{"compound": "Bi2ZnTiO6", "space_group": "P4mm", "method": "r²SCAN", "electron occupation of the 3d subshell per titanium atom": 2.0, "centroid of the occupied Ti 3d PDOS (E_VBM = 0) [eV]": -3.82, "electron occupation of the 2p subshell per oxygen atom": 5.0, "centroid of the occupied O 2p PDOS (E_VBM = 0) [eV]": -3.08}
{"compound": "IrPtTaTi", "space_group": "I-4m2", "method": "r²SCAN", "electron occupation of the 3d subshell per titanium atom": 2.9, "occupied Ti 3d band center relative to the Fermi level [eV]": -2.11, "electron occupation of the 5d subshell per tantalum atom": 4.0, "occupied Ta 5d band center relative to the Fermi level [eV]": -2.95, "electron occupation of the 5d subshell per iridium atom": 7.9, "occupied Ir 5d band center relative to the Fermi level [eV]": -3.45}
{"compound": "Cr4MnTe8", "space_group": "R-3m", "method": "r²SCAN+rVV10", "electron occupation of the 3d subshell per manganese atom": 5.4, "occupied Mn 3d band center relative to the Fermi level [eV]": -3.58, "electron occupation of the 3d subshell per chromium atom": 4.9, "occupied Cr 3d band center relative to the Fermi level [eV]": -1.99, "electron occupation of the 5s subshell per tellurium atom": 1.8, "occupied Te 5s band center relative to the Fermi level [eV]": -11.06}
{"compound": "NaAcBe2H8", "space_group": "P-3", "method": "r²SCAN", "electron occupation of the 6d subshell per actinium atom": 1.6, "centroid of the occupied Ac 6d PDOS (E_VBM = 0) [eV]": -1.86, "electron occupation of the 5f subshell per actinium atom": 0.5, "centroid of the occupied Ac 5f PDOS (E_VBM = 0) [eV]": -0.80, "electron occupation of the 1s subshell per hydrogen atom": 1.1, "centroid of the occupied H 1s PDOS (E_VBM = 0) [eV]": -1.49}
{"compound": "H6K2O6Ti", "space_group": "R-3", "method": "r²SCAN+rVV10", "electron occupation of the 1s subshell per hydrogen atom": 0.3, "centroid of the occupied H 1s PDOS (E_VBM = 0) [eV]": -5.10}
{"compound": "YCoFeO5", "space_group": "P21/c", "method": "r²SCAN+U", "electron occupation of the 2p subshell per oxygen atom": 5.0, "centroid of the occupied O 2p PDOS (E_VBM = 0) [eV]": -3.24}
{"compound": "rhombohedral FeLaO3", "method": "r²SCAN+U", "electron occupation of the 2p subshell per oxygen atom": 5.0, "centroid of the occupied O 2p PDOS (E_VBM = 0) [eV]": -2.53}
{"compound": "O3SeTl", "space_group": "P2_1/c", "method": "r²SCAN", "electron occupation of the 2p subshell per oxygen atom": 4.9, "centroid of the occupied O 2p PDOS (E_VBM = 0) [eV]": -2.98}
{"compound": "Tl2CuHgBr6", "space_group": "C2/m", "method": "r²SCAN+U+rVV10", "electron occupation of the 6s subshell per thallium atom": 2.0, "centroid of the occupied Tl 6s PDOS (E_VBM = 0) [eV]": -3.44, "electron occupation of the 6p subshell per thallium atom": 0.8, "electron occupation of the 3d subshell per copper atom": 9.5, "centroid of the occupied Cu 3d PDOS (E_VBM = 0) [eV]": -3.43, "electron occupation of the 5d subshell per mercury atom": 9.9}
{"compound": "Pd15Bi4Sb", "space_group": "P4/mmm", "method": "r²SCAN", "electron occupation of the 4d subshell per palladium atom": 9.3, "occupied Pd 4d band center relative to the Fermi level [eV]": -2.96, "electron occupation of the 6s subshell per bismuth atom": 1.7, "occupied Bi 6s band center relative to the Fermi level [eV]": -11.53, "electron occupation of the 6p subshell per bismuth atom": 3.0, "occupied Bi 6p band center relative to the Fermi level [eV]": -4.67}
{"compound": "AgIrO8S2", "space_group": "C2/m", "method": "r²SCAN", "electron occupation of the 2p subshell per oxygen atom": 4.8, "centroid of the occupied O 2p PDOS (E_VBM = 0) [eV]": -5.14}
{"compound": "KCmO2", "space_group": "R-3m", "method": "r²SCAN", "electron occupation of the 3p subshell per potassium atom": 5.9, "centroid of the occupied K 3p PDOS (E_VBM = 0) [eV]": -13.54, "Cm 6d orbital occupancy per atom": 1.2, "occupied Cm 6d band center relative to the VBM [eV]": -2.92, "Cm 5f orbital occupancy per atom": 7.1, "occupied Cm 5f band center relative to the VBM [eV]": -1.17}